sodium metaniobate (Pmc2$_{1}$, No. 26) was studied in DFT (r2SCAN), where its net moment equals 0.00 μB/atom.
Within DFT (r2SCAN), cesium strontium chloride (P2$_{1}$3, No. 198) is found to have a net moment of 0.00 μB/atom.
Within r²SCAN+rVV10, NbVO$_{4}$ (Pnc2, No. 30) is found to have a net moment of 0.33 μB/atom.
LaSc(BO$_{3}$)$_{2}$ (R$\bar{3}$, No. 148) was studied in r²SCAN+U, where its net moment equals 0.00 μB/atom.
FeOCl·2H$_{2}$O (C2/c, No. 15) was studied in r²SCAN+rVV10, where its net moment equals 0.00 μB/atom.
Within DFT-PBE, VMnFe2 (Fm-3m) is found to have a net moment of 1.08 μB/atom.
M-yttrium orthoniobate was studied in r²SCAN+U, where its net moment equals 0.00 μB/atom.
Sc$_{2}$Fe$_{3}$Os (P6$_{3}$/mmc, No. 194) was studied in DFT (r2SCAN), where its net moment equals 1.02 μB/atom.